* N on O's site near the interface of SiO2 on the polar faces of GaN, 1.3 Å into the amorphous SiO2 from interface 1, the Ga face, (0001), of GaN against SiO2, at a site bonded to 1 Ga + 1 Si, Fermi level at the VBM of GaN, against N2 molecules and O2 molecules: r2SCAN (remark: one site in one model; includes a wider rearrangement of the stack; not converged with the cell's size; not checked against measurements) formation energy of the +3 charge state 3.57 eV
* interstitial F in amorphous In-Zn oxide (In:Zn = 1:1), at a site where it rests at charge -1 as a fluoride ion, with F bonded to Zn at 2.06 Å, In at 2.12 Å, Fermi level at the conduction band minimum, against ½F2: HSE06 (relaxed in HSE06) (remark: a learned potential made the glass; not checked against measurements; one site in one model; includes a lasting rearrangement of the glass) energy required to form the defect in charge state -1 -3.44 eV
* N substituting for O near the a-Al2O3/a-InGaZn4O7 interface, 5.2 Å into the amorphous Al2O3 from interface 1, at a site bonded to 3 Al, Fermi level at the VBM of amorphous InGaZn4O7, against N2 molecules and O2 molecules: r2SCAN (remark: one site in one model; not checked against measurements) formation energy of the +1 charge state 3.82 eV, formation energy of the 0 charge state 4.88 eV, formation energy of the -1 charge state 6.14 eV
* interstitial O atom close to the interface of amorphous HfO2 with single-layer MoS2, 0.4 Å into the monolayer MoS2 from interface 1, bonded to 3 Hf at charge +1, bonded to 3 Hf at charge -2, Fermi level at the VBM of monolayer MoS2, against O2 molecules: HSE06+D3(BJ) (remark: one site in one model; includes a wider rearrangement of the stack; the defect moves or rebonds away from this site; not converged with the cell's size; not checked against measurements) formation energy of the 0 charge state -0.75 eV
* RuSi in Pm-3m, neutral Ru vacancy: r2SCAN (remark: not checked against measurements) formation energy relative to bulk Ru 1.98 eV
* molecular O2 interstitial defect in amorphous InZnO (In/Zn = 1/5), at a site beside a void where it rests at charge 0 as a triplet O2 molecule, with O bonded to Zn at 2.33 Å, Zn at 2.38 Å, Zn at 2.41 Å, and O bonded to Zn at 2.23 Å, Zn at 2.45 Å, Fermi level at the conduction band minimum, against O2 gas: HSE06 (relaxed in HSE06) (remark: a learned potential made the glass; not checked against measurements, and a related check on crystals missed; without dispersion; one site in one model) energy required to form the defect in charge state -1 1.22 eV, energy required to form the defect in charge state -2 1.01 eV
* Al(CH3)2 on Al-terminated γ-TiAl(110) with 8.8 Cl nm⁻² preadsorbed, lateral cell area: 1.37 nm²: RPBE//rev-vdW-DF2 (remark: the same calculation in rev-vdW-DF2 missed its lab check on clean surfaces; the surface itself rearranges; the layer rearranges into a lower form than its reference; the search may have missed a lower arrangement of the layer; may include a further rebuilding of the surface; the layer is metastable) reaction energy of formation from solid aluminum, gaseous CH4 and gaseous H2 1.31 eV
* near-interface arsenic vacancy in the HfO2/Ga-terminated GaAs(001) stack, 1.8 Å into the GaAs from interface 1, the upper cation-terminated (001) face of GaAs against HfO2, at a site bonded to 4 Ga, Fermi level at the VBM of GaAs, against grey As: r2SCAN (remark: one site in one model; the defect moves or rebonds away from this site; not converged with the cell's size; not checked against measurements) formation energy of the -3 charge state 5.30 eV
* COOH on O-precovered Ru(0001) (9.8 O/nm²), lateral cell area: 1.02 nm²: r2SCAN+rVV10//rev-vdW-DF2 (remark: the same calculation in rev-vdW-DF2 missed its lab check on clean surfaces) formation energy taking H2O(g), CH4(g) and H2(g) as reference states 1.52 eV, change in adsorption energy relative to the clean surface (positive = weaker binding) 0.42 eV
* near-interface indium vacancy in the Al2O3/As-terminated In0.5Ga0.5As(001) stack, 8.4 Å into the In0.5Ga0.5As from interface 2, the lower As-terminated (001) face of In0.5Ga0.5As against Al2O3, at a site bonded to 4 As, Fermi level at the VBM of In0.5Ga0.5As, against tetragonal In: HISS (remark: one site in one model; a broken-symmetry spin state; a hybrid's energy for a metal is a doubtful reference; not checked against measurements) formation energy of the -1 charge state 4.45 eV
* substitutional chlorine impurity (Cl_O) in low-density (5.53 g cm⁻³) amorphous InGaZnO4, substituting an O whose pristine bonds were Zn 2.07 Å, In 2.09 Å, In 2.15 Å, Zn 2.17 Å, EF = E_CBM, chemical potentials from ½Cl2 and ½O2: HSE06 (remark: a learned potential made the glass; not checked against measurements; one site in one model; includes a lasting rearrangement of the glass) energy required to form the defect in charge state +1 1.62 eV
* cyclo[CCHCHCHCH] adsorbed on Si-terminated NiSi2(111) precovered with 15.6 Si per nm², lateral cell area: 1.15 nm²: rev-vdW-DF2 (remark: this method missed its lab check on clean surfaces; the surface itself rearranges; the layer rearranges into a lower form than its reference) formation energy relative to CH4(g) and H2(g) 5.29 eV
* Rh(CH2CHCHCH2)Cp adsorbed on Rh(111) precovered with 5.7 NH per nm², lateral cell area: 1.57 nm²: rev-vdW-DF2 (remark: this method missed its lab check on clean surfaces) formation energy (against Rh(CH2CHCHCH2)Cp(g)) -1.03 eV, change in adsorption energy relative to the clean surface (positive = weaker binding) 1.80 eV
* N on O's site in amorphous Ga-Zn oxide (Ga:Zn = 5:1), at an O site originally bonded to Ga at 1.84 Å, Ga at 1.88 Å, Ga at 1.90 Å, Fermi level at the conduction band minimum, against ½N2 and ½O2: DD-PBE0 (remark: a learned potential made the glass; not checked against measurements, and a related check on crystals missed; a single hole may be bound too weakly; one site in one model) energy required to form the defect in charge state 0 4.48 eV
* interstitial H atom close to the interface of amorphous Al2O3 with single-layer MoS2, 5.7 Å into the amorphous Al2O3 from interface 2, bonded to 1 O at charge +1, bonded to 2 Al at charge -1, Fermi level at the VBM of monolayer MoS2, against H2 molecules: HSE06+D3(BJ) (remark: one site in one model; its depth differs with its charge; not checked against measurements) formation energy of the +1 charge state -2.31 eV
* Al(MeC(NMe)2)(CH3) adsorbed on Al-terminated NiAl(100), Me-amd: N,N'-dimethylacetamidinate: optB88-vdW//rev-vdW-DF2 (remark: the same calculation in rev-vdW-DF2 missed its lab check) E_f (vs. Al(s), CH4(g), NH3(g), H2(g)) 0.85 eV